DFT results

crystal	space group	system	functional	remark	result
gallium nitride	-	(Be_Ga + Va_Ga) complex, in its lowest form at each charge	HSE06	not checked against measurements	minimum eigenvalue of the elastic dipole tensor P(q = -2), electron chemical potential at the VBM (positive for a defect that expands the host) -7.1 eV; middle of the three eigenvalues of the elastic dipole P, charge state q = -2, Fermi level pinned at the VBM, P > 0 for expansion -3.9 eV; largest principal value of the elastic dipole tensor in charge state -2 with the Fermi level at the VBM (positive for lattice expansion) -0.6 eV
amorphous Zr2Al2O7	-	reaction Zr-O + HBr → Zr-Br + H-O of one molecule with one Zr-O bond, at one 2.17 Å bond picked for a low transition state and for a low product, with the attacked Zr bonded to 7 O, and the leaving O to 1 Al and 2 Zr at angles of 99° and 138° to the bond	r²SCAN+rVV10	this method missed its lab check on reaction energies; a learned potential made the glass; other bonds change too; the search is unsure in glasses with a metal; the molecule falls apart with no barrier; the attacked bond doesn't fully break	reaction Gibbs energy at 25 °C and 1 bar partial pressure of each gas 0.42 eV; reaction Gibbs energy at 400 °C and 1 bar partial pressure of each gas 1.02 eV; reaction Gibbs energy at 900 °C and 1 bar partial pressure of each gas 1.80 eV
amorphous In-Ga-Zn oxide (In:Ga:Zn = 1:4:1)	-	O atom (bonded to 2 In and 1 Ga; to 2 In, 1 Ga and 1 Zn without the defect; 2.88 Å from the defect) at interstitial H (charge -1; as a hydroxyl; nearest metals Ga at 2.5 Å, Ga at 2.5 Å, Ga at 2.7 Å, Ga at 2.9 Å and Zn at 2.9 Å)	LAK on r²SCAN geometries	such values missed their lab check; a learned potential made the glass; metals trap two of the electrons, and in HSE06 such forms are almost never as stable as charge +1; includes a lasting rearrangement of the glass	¹⁷O quadrupolar coupling constant C_Q 4.52 MHz
beta-gallium oxide	-	(Ca_Ga + Ti_Ga) complex, charge +1, spin 1/2, on the Ga site with 6 O at a mean 2.00 Å and the Ga site with 6 O at a mean 2.00 Å, about C1 symmetry, nucleus: O with 3 Ga at 1.86 to 1.95 Å, 2.76 Å from the atom with the most spin	HSE06	-	¹⁷O HFC principal value Aii (lowest in magnitude) -0.40 MHz; ¹⁷O principal hyperfine coupling constant (middle by magnitude) -0.71 MHz; largest-magnitude principal value of the ¹⁷O hyperfine tensor -23.0 MHz; core-polarisation term of the isotropic ¹⁷O HFCC 5.98 MHz
amorphous GaZnO_x (Ga/Zn = 1/2)	-	Zn atom (bonded to 4 O; 3.96 Å from the defect) at interstitial H (charge -1; as a hydroxyl; nearest metals Zn at 2.2 Å, Zn at 2.4 Å, Zn at 2.4 Å, Zn at 2.5 Å and Zn at 2.6 Å)	HSE06 on r²SCAN geometries	such values missed their lab check; a learned potential made the glass; metals trap two of the electrons, and in HSE06 such forms are almost never as stable as charge +1; includes a lasting rearrangement of the glass	⁶⁷Zn C_Q 27.5 MHz
amorphous InGaO_x (In/Ga = 1/2)	-	Ga atom (with a share of the trapped electrons; neighbours O at 1.88, 1.90 and 1.92 Å; nearest metal In at 2.60 Å; 2.47 Å from the defect) at interstitial H (charge -1; as a hydroxyl; nearest metals Ga at 2.5 Å, Ga at 2.6 Å, In at 2.8 Å, In at 3.0 Å and In at 3.1 Å)	LAK ΔSCF on r²SCAN geometries	not checked against measurements; a learned potential made the glass; metals trap two of the electrons, and in HSE06 such forms are almost never as stable as charge +1; includes a lasting rearrangement of the glass; without the cell's charged background, about 0.2 eV higher per unit of positive charge	Ga 2p XPS binding energy shift vs. the mean over Ga atoms in the defect-free film -0.04 eV
Al₇BN₈	Cm	Auᵢ center, an ordered alloy, with the pure elements as reservoirs	rev-vdW-DF2 with HSE06 band edges	a lower state may be missing; not checked against measurements	formation energy with the Fermi level at midgap 4.88 eV; defect charge state q (EF at midgap) 1 e
oxidation of the Si-H bond of SiH₂(NH₂)-H (H-rich nitride or polysilazane cluster model) by H₂O₂(aq)	-	3 further explicit waters, etchant at 1 mol/L, multistep oxidation	ωB97M-V/SMD//B3LYP-D4	this method missed its lab check; the change with temperature is unreliable; probably overstates the barrier, as another protonated group would leave first; probably too high, as this functional overestimates saddles with a long O-O bond	free energy of activation ΔG_act (80 °C, max. rise from reactants or any prior minimum) 98.6 kJ/mol; log10 of the Eyring rate constant per bond (s⁻¹) at 80 °C and 1 M etchant -1.7
the product complex of the gas-phase silylation Mo(N(CH3)2)4 + SiH2Cl2 → Mo(N(CH3)2)3(SiHCl2) + HN(CH3)2	-	singlet	ωB97M-V//ωB97X-D3(BJ)	not checked against measurements	enthalpy at 298 K with respect to the infinitely separated reactants -18.4 kJ/mol
SiHCH3 adsorbed on Si-terminated HfSi(210) (axes b < c < a)	-	-	optB88-vdW//rev-vdW-DF2	the same calculation in rev-vdW-DF2 missed its lab check	formation energy referenced to gas-phase CH₄, SiH₄ and H₂ -0.46 eV
a-InGaZnO (In:Ga:Zn = 2:1:3)	-	O atom (bonded to 3 In and 1 Zn; 2.59 Å from the defect) at interstitial H (charge -1; as H on metal; nearest metals In at 1.9 Å, In at 2.5 Å, In at 2.5 Å, Zn at 2.5 Å and Ga at 2.7 Å)	HSE06 on r²SCAN geometries	such values missed their lab check; a learned potential made the glass; usually not the lowest form at this charge	¹⁷O quadrupolar coupling constant C_Q 1.48 MHz
aluminum nitride	-	vanadium on the Al site, in its lowest form at each charge	HSE06	not checked against measurements	E(0/+1) - E_VBM 2.30 eV; d(ET − EV)/dp, +1/0 level 13 meV/GPa; pressure dependence of the (+1/0) level depth below EC, d(EC − ET)/dP 30 meV/GPa
silicon	-	(Ga_Si + Crᵢ) complex, charge 0, spin 5/2, about C3v symmetry, nucleus: Si with 4 Si at 2.32 to 2.35 Å, 4.82 Å from the atom with the most spin, mean of 3 alike	PBEsol on HSE06 geometries	the isotropic part lacks core polarization	isotropic hyperfine constant a(²⁹Si) -6.16 MHz; anisotropic part b of the silicon-29 hyperfine interaction (where A∥ = a + 2b) -0.59 MHz
ferroelectric lithium tantalate	-	P_Ta center	DD-RSH-CAM	-	E(0/+2) - E_VBM 2.72 eV; E_CBM - E(0/+2) 3.82 eV; E(−2/0) - E_VBM 5.25 eV; E_CBM - E(−2/0) 1.30 eV
ordered Hf₀.₅Zr₀.₅O₂	Pc	(N_O + Ta_Hf) complex, polar orthorhombic phase, Hf and Zr in alternate (001) planes, charge +1, spin 1/2, on the O site with 2 Hf and 1 Zr at a mean 2.11 Å, about C1 symmetry, nucleus: O with 1 Ta at 2.07 Å, 1 Hf at 2.08 Å and 1 Zr at 2.20 Å, 2.64 Å from the atom with the most spin	HSE06	this charge is never the stable one	¹⁷O HFC principal value Aii (lowest in magnitude) -1.52 MHz; ¹⁷O principal hyperfine coupling constant (middle by magnitude) -1.77 MHz; largest-magnitude principal value of the ¹⁷O hyperfine tensor -20.8 MHz; core-polarisation term of the isotropic ¹⁷O HFCC 5.12 MHz
reaction SiF₃-OAl(OH)₂(H₂O) + H₃PO₄ (aqueous Si–O cleavage, Al silicate cluster model)	-	3 further explicit waters, etchant at 1 mol/L, associative path	LC-ωPBE-D3(BJ)/SMD//B3LYP-D4	this method missed its lab check; includes the metal's uptake of water; the metal may hold too few waters; forms with a further bridge, which can be much lower, were left out	free energy of adduct intermediate IM3 with respect to the isolated reactants at 25 °C -29.0 kJ/mol; relative Gibbs energy of TS4 (hydrogen transfer, 25 °C, separated reactants taken as zero) -5.5 kJ/mol; ΔG(INT4) vs. separated reactants (adduct, 25 °C) -29.1 kJ/mol; ΔG(TS5) relative to the separated reactants, Si-O bond breaking with H transfer, 25 °C 9.7 kJ/mol; G(product complex) − G(separated reactants) at 25 °C -18.0 kJ/mol
reaction Mo(CH2CHCH2)Cp(CO)2* → Mo(CH2CHCH2)Cp(CO)* + CO* on Mo(110) precovered with 9.1 CO per nm²	-	1.75 nm² cell	RPBE//rev-vdW-DF2	the reactant is unbound in this method, so this means little	barrier height from the adsorbed reactant to the transition state 1.73 eV
β-Ga₂O₃ (C2/m) with substitutional Lu_Ga at a concentration of 1.6×10²¹ cm⁻³ (4.17% of Ga sites)	-	periodic array of neutral dopants, site beside 6 O, at the undoped r2SCAN lattice, site symmetry m, no spin-orbit coupling	TASK on r²SCAN geometries	not checked against measurements	rms electron–impurity matrix element times supercell volume at momentum transfer 0.67 Å⁻¹, 1.21 eV from the band edge 46 eV Å³
the gas-phase protolysis GeCl(OCH3)3 + CH3OH → Ge(OCH3)4 + HCl	-	-	ωB97X-D3(BJ)	-	distance between the newly bonded Ge and O atoms in the first product 1.75 Å; MBO(Ge–O) for the new bond in the first product 1.08; Hirshfeld partial charge on the Ge atom of the first product 0.64 e; d(H–Cl) of the new bond in the second product 1.28 Å; Mayer bond order of the new H-Cl bond in the second product 0.99
Mo3Si	Pm-3n	free-standing 0.18 nm thick (100) film, 1 atomic layer, both faces Mo/Si-terminated	r²SCAN	this method missed its lab check on elements' work functions; partly reconstructed from the ideal cut; magnetic here, unlike the bulk, perhaps spuriously; counted from a Fermi level inside its gap	workfunction ϕ 4.04 eV
a-InGaZnO (In:Ga:Zn = 2:1:1)	-	Zn atom (bonded to 4 O; 3.31 Å from the defect) at interstitial H (charge -1; as H on metal; nearest metals In at 1.8 Å, In at 2.1 Å, In at 2.8 Å, Ga at 3.1 Å and In at 3.2 Å)	HSE06 on r²SCAN geometries	such values missed their lab check; a learned potential made the glass; usually not the lowest form at this charge	⁶⁷Zn C_Q 39.6 MHz
gas-phase oxidative addition CuCp + HCl → CuHCpCl	-	-	transition-state theory with Eckart tunneling on PBE0-D3(BJ)//ωB97X-D3(BJ)	the same calculation in ωB97M-V missed its lab check on rates; needs a change of spin, so may be far slower; may be far slower at low pressure; a path in another spin may be far faster	triplet-channel log₁₀[k∞(100 °C)/(cm³ molecule⁻¹ s⁻¹)] -28.6; triplet-channel log₁₀[k∞(200 °C)/(cm³ molecule⁻¹ s⁻¹)] -25.0; triplet-channel log₁₀[k∞(300 °C)/(cm³ molecule⁻¹ s⁻¹)] -22.6; triplet-channel log₁₀[k∞(400 °C)/(cm³ molecule⁻¹ s⁻¹)] -20.9
reaction IrCp(CO)2* → Ir(cyclo[CCHCHCHCH])(CO)2* + H* on Ir(211) precovered with 7.7 O per nm²	-	1.82 nm² cell	harmonic transition-state theory on r²SCAN+rVV10//rev-vdW-DF2	the same calculation in rev-vdW-DF2 missed its lab check on clean surfaces' barriers; an adsorbed state may be short-lived; may be too fast, as any rise to the separated fragments isn't counted; further bonds break past the saddle	log10 of the forward rate coefficient in s⁻¹ at 200 °C 8.4; log10 of the forward rate coefficient in s⁻¹ at 300 °C 9.3; log10 of the forward rate coefficient in s⁻¹ at 400 °C 9.9
surface step SiH₄* + Br* → SiH₃* + HBr* on the Si-terminated NbSi₂(10-12) surface carrying 6.5 preadsorbed Br per nm²	-	1.53 nm² cell	harmonic transition-state theory on RPBE//rev-vdW-DF2	the surface itself rearranges; the barrier may be too high, as the path starts above the reactants' lowest state; the layer rearranges into a higher form than its reference, and a lower one may exist	log10 of the forward rate constant in site⁻¹ s⁻¹ at 200 °C and unit coverages -15.4; log10 of the forward rate constant in site⁻¹ s⁻¹ at 300 °C and unit coverages -10.7; log10 of the forward rate constant in site⁻¹ s⁻¹ at 400 °C and unit coverages -7.4; log10 of the reverse rate coefficient in s⁻¹ per surface site at 300 °C, for unit coverages of the reacting species -5.6
the reaction Ru(C2H5)F4* → RuF4* + C2H5* on Al/Ru-terminated RuAl(110)	-	-	RPBE//rev-vdW-DF2	only an estimate, as no saddle converged	barrier height from the adsorbed reactant to the transition state 1.57 eV
near-interface indium dangling bond (backed by two phosphorus atoms and one oxygen atom) in a stack of Al₂O₃ on indium-terminated InP(001)	-	0.4 Å into the InP from interface 2, the lower cation-terminated (001) face of InP against Al2O3, total charge 0, reaction: In• + HCl → In-Cl + H	HISS	one path at one site in one model; the dangling bond's spin starts on another atom; the released atom ends up bonded, not free; may include a change elsewhere in the stack; not checked against measurements	EIS − E(DB⁰) − E(HCl, gas) 0.47 eV; apparent activation energy relative to the separated neutral dangling bond and gas-phase HCl 0.73 eV; EFS − E(DB⁰) − E(HCl, gas) -1.00 eV
tetragonal (P42/nmc) ZrO2 with Sc on 12.5% of the cation sites and compensating vacancies on 3.12% of the O sites	-	clamped to the polar phase's (111) plane at 0% biaxial strain, in its own lowest orientation, one quasi-random Zr28Sc4O62 cell	r²SCAN+rVV10	not checked against measurements	⟨ε∞⟩ 5.02
amorphous InZnO_x (In/Zn = 1/3)	-	O atom (bonded to 4 Zn; 2.93 Å from the defect) at an O vacancy (charge 0; the missing O was bonded to 4 Zn; nearest metals Zn at 1.2 Å, Zn at 1.5 Å, Zn at 2.6 Å, Zn at 3.0 Å and Zn at 3.0 Å)	LAK on r²SCAN geometries	such values missed their lab check; a learned potential made the glass; it may ionize in a larger cell; includes a lasting rearrangement of the glass	¹⁷O quadrupolar coupling constant C_Q -2.33 MHz
(Ga_Mg)_1(Li_Mg)_1 in rock-salt MgO, 16-f.u. cell	-	lowest arrangement found, stress-free, space group I4/mmm, pseudocubic axes a ≤ b ≤ c	r²SCAN+rVV10	this method missed its lab check	soft phonon frequency for polarization along a 377 cm-1; ω_soft (E ∥ b) 377 cm-1; c-axis soft-mode frequency 374 cm-1; relative weight of the soft mode in the phonon part of the permittivity (E ∥ a) 0.18; soft-mode fraction of the ionic dielectric constant along b 0.18; soft-mode dielectric strength normalised to the sum over all polar phonons (E ∥ c) 0.20
aqueous Si-O bond cleavage by H₃PO₄ in the silylated oxide or low-k film cluster model Si(CH₂CH₂CF₃)(CH₃)₂-OSiH₃	-	3 further explicit waters, etchant at 1 mol/L, direct path with no adduct	ωB97M-V/C-PCM//B3LYP-D4	this method missed its lab check	complexation free energy at 25 °C (reactant complex minus separated reactants) 32.0 kJ/mol; Gibbs energy of activation Δ‡G at 25 °C referenced to the separated reactants (Si–O bond making and breaking, 3 hydrogen transfers) 111.0 kJ/mol; G(product complex) − G(separated reactants) at 25 °C 22.1 kJ/mol
SiO2 on Si0.75Ge0.25(001) strained to Si	-	Si atom (bonded to 3 Si at 2.38 to 2.41 Å; 0.0 Å from the defect's centre; 0.5 Å into the Si0.75Ge0.25 from the interface) at a Si dangling bond (backed by three Si) (charge -1; 0.5 Å into the Si0.75Ge0.25 from the interface) in a stack	PBEsol ΔSCF on HSE06 geometries	atoms' shifts narrowly missed their lab check; one small model of the interface; the alloy is an ordered stand-in; the frozen core made Si's shifts 12% too large in test molecules	Si 2p core-level shift relative to the mean binding energy inside defect-free Si₀.₇₅Ge₀.₂₅ -1.17 eV; initial-state term of the Si 2p XPS chemical shift, measured from the mean peak position within the Si₀.₇₅Ge₀.₂₅ layer of the defect-free model -1.08 eV; contribution of final-state effects to the silicon 2p XPS peak shift from the mean position inside the Si₀.₇₅Ge₀.₂₅ without the defect -0.09 eV
α-Al2O3	R-3c	Ge on Al's site next to Si on Al's site, charge +1, spin 1/2, about C1 symmetry, nucleus: O with 3 Al at 1.85 to 2.00 Å and 1 Ge at 1.87 Å, 1.87 Å from the atom with the most spin	HSE06	this charge is never the stable one	¹⁷O HFC principal value Aii (lowest in magnitude) -83.2 MHz; ¹⁷O principal hyperfine coupling constant (middle by magnitude) -83.4 MHz; largest-magnitude principal value of the ¹⁷O hyperfine tensor -127 MHz; core-polarisation term of the isotropic ¹⁷O HFCC 10.4 MHz